Computed values

We ran HSE06+D3 on carbon diselenide [Cmce, orthorhombic] (at p = 3 GPa) and found that its c is 8.858 Å, its ρ is 3.918 g/cc, its ⟨dNN⟩ is 1.686 Å, its shortest C–neighbor distance in the first coordination shell is 1.686 Å, its distance from carbon to the furthest atom in its first coordination sphere is 1.686 Å and its (V − V0)/V0 is -27.41 %.